{"compound": "SbTe", "space_group": "P-3m1", "method": "r²SCAN+D4", "ΔH_f [eV per atom]": -0.10}